First-principles data

## amorphous SiO2 with 4.1×10¹⁴ OH/cm², reaction O-H* + MoCl5 → O-MoCl4* + HCl at a full inhibitor layer of butyl(dimethylamino)dimethylsilane (bound by SiMe2(nBu)(NMe2) + H* → SiC6H15* + C2H7N; 2.1 per nm²), 1.45 nm² cell
optB88-vdW//r²SCAN+rVV10 results
remark: not checked against measurements; from a constrained structure, not a true saddle; one patch of a glass that a learned potential made; the slab has a lower form
energy of the transition state with respect to the separated reactants: 0.40 eV
activation barrier from the adsorbed state: 1.27 eV
inhibitor-induced shift in transition-state energy (inhibited minus uninhibited surface, each at its best site): 1.02 eV

## bare W(110) surface, reaction Zr(NMe2)4 → C8H23N4Zr* + H* (by C-H scission; Zr(NMe2)4 = tetrakis(dimethylamido)zirconium) at a full inhibitor layer of bis(dimethylamino)dimethylsilane (bound by SiMe2(NMe2)2 → SiC4H12N* + C2H6N*; 1.3 per nm²), less one molecule per cell,, 1.48 nm² cell
r²SCAN+rVV10 results
remark: not checked against measurements
energy of the transition state with respect to the separated reactants: -2.16 eV
inhibitor-induced shift in transition-state energy (inhibited minus uninhibited surface, each at its best site): 1.62 eV
ΔE_r for forming the adsorbed products from the non-interacting reactants: -3.34 eV

## bare Ru(0001) surface, reaction [C6H5N]H* + AlEt3 → [C6H5N]AlEt2* + C2H6 (AlEt3 = triethylaluminium) at a full inhibitor layer of aniline (bound by aniline → C6H6N* + ½ H2; 1.9 per nm²), 1.57 nm² cell
r²SCAN+rVV10 results
remark: not checked against measurements; a higher saddle may lie on the way
energy of the transition state with respect to the separated reactants: -0.72 eV
activation barrier from the adsorbed state: 1.16 eV

## Cu2O(100) with 5.6 bridging OH per nm² (a model of copper's native oxide), reaction O-H* + Ru(tmm)(CO)3 → O-Ru(CO)3(tmm·H)* (Ru(tmm)(CO)3 = tricarbonyl(trimethylenemethane)ruthenium) at a full inhibitor layer of ethanol (bound by EtOH + OH* → C2H5O* + H2O; 5.6 per nm²), less one molecule per cell,, 1.43 nm² cell
r²SCAN+rVV10 results
remark: not checked against measurements
energy of the transition state with respect to the separated reactants: 1.25 eV
activation barrier from the adsorbed state: 1.89 eV
inhibitor-induced shift in transition-state energy (inhibited minus uninhibited surface, each at its best site): 1.06 eV
ΔE_r for forming the adsorbed products from the non-interacting reactants: 0.68 eV

## a-Si3N4 with 4.3 NH2/nm² and 4.3 NH/nm², reaction N-H* + SiHCl3 → N-SiHCl2* + HCl, 1.16 nm² cell
optB88-vdW//r²SCAN+rVV10 results
remark: r2SCAN+rVV10 missed its lab check on barriers; its edge-sharing tetrahedra may be unusually reactive; one patch of a glass that a learned potential made; the slab has a lower form
energy of the transition state with respect to the separated reactants: -0.42 eV

## amorphous Al2O3 with 7.2 OH per nm², reaction O-[C3H9Si]* + Mo(MeCp)(CO)2(NO) → O-Mo(CO)2(NO)* + [C3H9Si]MeCp (Mo(MeCp)(CO)2(NO) = dicarbonyl(methylcyclopentadienyl)(nitrosyl)molybdenum) at a full inhibitor layer of (dimethylamino)trimethylsilane (bound by SiMe3(NMe2) + H* → SiC3H9* + C2H7N; 2.7 per nm²), 1.11 nm² cell
optB88-vdW//r²SCAN+rVV10 results
remark: not checked against measurements; one patch of a glass that a learned potential made; the slab has a lower form
energy of the transition state with respect to the separated reactants: 2.34 eV
activation barrier from the adsorbed state: 3.28 eV
ΔE_r for forming the adsorbed products from the non-interacting reactants: 1.14 eV
reaction energy from the separated reactants to the separated products: 2.32 eV

## bare Cu(111) surface, reaction Hf(NMe2)4 → Hf(NMe2)3* + NMe2* (Hf(NMe2)4 = tetrakis(dimethylamido)hafnium) at a full inhibitor layer of trichloro(propyl)silane (bound by Si(nPr)Cl3 → SiC3H7Cl2* + Cl*; 2.0 per nm²), 1.48 nm² cell
r²SCAN+rVV10 results
remark: not checked against measurements; the inhibitors move aside, over an unknown barrier
energy of the transition state with respect to the separated reactants: 0.10 eV
activation barrier from the adsorbed state: 0.84 eV
ΔE_r for forming the adsorbed products from the non-interacting reactants: -0.54 eV

## amorphous TiO2 with 4.1 OH per nm², reaction [C6H5N]H* + Ru(EtCp)2 → [C6H5N]Ru(EtCp)* + EtCpH (Ru(EtCp)2 = bis(ethylcyclopentadienyl)ruthenium) at a full inhibitor layer of aniline (bound by aniline + OH* → C6H6N* + H2O; 2.7 per nm²), less one molecule per cell,, 1.46 nm² cell
HSE06-D3(BJ)//r²SCAN+rVV10 results
remark: not checked against measurements; an unconfirmed saddle; one patch of a glass that a learned potential made
energy of the transition state with respect to the separated reactants: 1.40 eV
activation barrier from the adsorbed state: 2.69 eV

## hydroxylated m-ZrO2(-111), bridging OH coverage 4.5 nm⁻², reaction O-H* + HfCp2Cl2 → O-Hf(C5H5)Cl2* + CpH (HfCp2Cl2 = dichlorobis(cyclopentadienyl)hafnium), 1.33 nm² cell
rev-vdW-DF2//r²SCAN+rVV10 results
remark: r2SCAN+rVV10 missed its lab check on barriers; a higher saddle may lie on the way; a lower path may exist; other bonds change too
energy of the transition state with respect to the separated reactants: -0.17 eV
highest energy barrier from a minimum lying on the path itself: 1.45 eV

## amorphous Ta2O5 with 4.7×10¹⁴ OH/cm², reaction Ru(tmm)(CO)3 → Ru(tmm)(CO)2* + CO (Ru(tmm)(CO)3 = tricarbonyl(trimethylenemethane)ruthenium) at a full inhibitor layer of ethanol (bound by EtOH + OH* → C2H5O* + H2O; 4.7 per nm²), 1.27 nm² cell
rev-vdW-DF2//r²SCAN+rVV10 results
remark: not checked against measurements; a surface atom is drawn up, over an unknown barrier; from a constrained structure, not a true saddle; one patch of a glass that a learned potential made; the slab has a lower form
energy of the transition state with respect to the separated reactants: 3.20 eV
activation barrier from the adsorbed state: 3.61 eV
inhibitor-induced shift in transition-state energy (inhibited minus uninhibited surface, each at its best site): 2.32 eV

## a-LaAlO3, reaction La-O + H2O → La-OH + H-O of one molecule with one La-O bond, at one 2.5 Å bond picked for a low transition state, with the attacked La bonded to 6 O, and the leaving O to 1 Al and 3 La at angles of 91°, 111° and 141° to the bond
rev-vdW-DF2 on r²SCAN+rVV10 geometries results
remark: barely checked against measurements; a learned potential made the glass; other bonds change too; probably about 0.2 eV too low, to judge by coupled cluster on molecules; the search is unsure in glasses with a metal; the attacked bond doesn't fully break
E(TS) − E(free molecule) − E(empty glass): -0.69 eV

## Si(111) with one Cl on each top Si atom, etch step (*Si)3SiCl + Cl(g) → (*Si)2SiCl2 + *Si• (Cl• breaking the Si-Si back bond), 1.15 nm² cell
RPBE//r²SCAN+rVV10 results
remark: r2SCAN+rVV10 missed its lab check on barriers; its electronic state is in doubt; semilocal DFT tends to lower or remove radicals' barriers; the etchant has already bound at the start; the saddle may be that of another motion; without the halogen atom's spin-orbit coupling
E_TS − E_separated reactants: 0.36 eV

## amorphous HfO2 with 6.7×10¹⁴ OH/cm², reaction HfCp(NMe2)3 → HfCp(NMe2)3* (between the inhibitors; HfCp(NMe2)3 = (cyclopentadienyl)tris(dimethylamido)hafnium) at a full inhibitor layer of 1,3-dimethylimidazol-2-ylidene (bound by IMe + H* → C5H9N2*; 0.8 per nm²), 1.19 nm² cell
HSE06-D3(BJ)//r²SCAN+rVV10 results
remark: not checked against measurements; one patch of a glass that a learned potential made; the top may be a constrained point on the way into the layer
energy of the transition state with respect to the separated reactants: -1.01 eV
activation barrier from the adsorbed state: 0.39 eV

## non-crystalline SiOCN with 11 atom % H (represented by Si40O40N18C10H14), reaction Si-O + HF → Si-F + H-O of one molecule with one Si-O bond, at one 1.62 Å bond picked as typical, with the attacked Si bonded to 3 O and 1 N, and the leaving O to 2 Si at an angle of 120° to the bond
PBE0-D3(BJ) on r²SCAN+rVV10 geometries results
remark: barely checked against measurements; the glass is a bond-switching model; probably about 0.2 eV too low, to judge by coupled cluster on molecules; the attacked bond doesn't fully break; a higher saddle may lie on the way
E(TS) − E(free molecule) − E(empty glass): 1.19 eV
transition-state energy above the molecule's lowest state beside the bond: 1.62 eV

## bare TiN(100), reaction RuCp2 → C10H9Ru* + H* (by C-H scission, with the H going to the surface's N; RuCp2 = bis(cyclopentadienyl)ruthenium) at a full inhibitor layer of butanal (bound by butanal → C4H7O* + ½ H2; 5.6 per nm²), 1.78 nm² cell
optB88-vdW//r²SCAN+rVV10 results
remark: not checked against measurements; a spectator ligand has slipped on or left its metal; an unconfirmed saddle; the inhibitors move aside, over an unknown barrier
energy of the transition state with respect to the separated reactants: 2.81 eV
activation barrier from the adsorbed state: 3.59 eV
inhibitor-induced shift in transition-state energy (inhibited minus uninhibited surface, each at its best site): 2.51 eV

## CH2-bridged OSG (SiCOH) with CH2 at 25% of the bridging sites (modeled as Si32C16O48H32), reaction Si-C + HF → Si-F + H-C of one molecule with one Si-C bond, lowest found in a search over such bonds
r²SCAN+rVV10 results
remark: barely checked against measurements; the glass is a bond-switching model; probably about 0.2 eV too low, to judge by coupled cluster on molecules
E(TS) − E(free molecule) − E(empty glass): 1.06 eV

## a-SiN:H ([H] = 20 at.%, cell composition Si44N62H26), reaction Si-N + H2S → Si-SH + H-N of one molecule with one Si-N bond, at one 1.75 Å bond picked as typical, with the attacked Si bonded to 4 N, and the leaving N to 3 Si at angles of 112° and 124° to the bond
r²SCAN+rVV10 results
remark: barely checked against measurements; the glass is a bond-switching model; other bonds change too; probably about 0.2 eV too low, to judge by coupled cluster on molecules; the attacked bond doesn't fully break
E(TS) − E(free molecule) − E(empty glass): 5.93 eV
transition-state energy above the molecule's lowest state beside the bond: 5.12 eV

## bare Co(0001) surface, reaction Ru(C6H6)(chd) → C12H13Ru* + H* (by C-H scission; Ru(C6H6)(chd) = (benzene)(1,3-cyclohexadiene)ruthenium), 0.84 nm² cell
RPBE//r²SCAN+rVV10 results
remark: r2SCAN+rVV10 missed its lab check on barriers; a higher saddle may lie on the way; crowded by its periodic images
energy of the transition state with respect to the separated reactants: 1.77 eV

## bare Mo(110) surface, reaction [C2H5O]* + Ru(EtCp)2 → EtCp* + [C2H5O]Ru(EtCp) (Ru(EtCp)2 = bis(ethylcyclopentadienyl)ruthenium) at a full inhibitor layer of ethanol (bound by EtOH → C2H5O* + ½ H2; 5.9 per nm²), less one molecule per cell,, 1.54 nm² cell
r²SCAN+rVV10 results
remark: not checked against measurements; a lower path may exist; from a constrained structure, not a true saddle; the reference layer relaxed to a lower form
energy of the transition state with respect to the separated reactants: 3.75 eV
activation barrier from the adsorbed state: 4.47 eV

## bare Pt(111) surface, reaction HfCl4 → HfCl3* + Cl* at a full inhibitor layer of (dimethylamino)trimethylsilane (bound by SiMe3(NMe2) → SiC5H14N* + ½ H2; 1.8 per nm²), 1.67 nm² cell
optB88-vdW//r²SCAN+rVV10 results
remark: not checked against measurements; the inhibitors move aside, over an unknown barrier; the top may be a constrained point on the way into the layer
energy of the transition state with respect to the separated reactants: -0.30 eV
inhibitor-induced shift in transition-state energy (inhibited minus uninhibited surface, each at its best site): 0.93 eV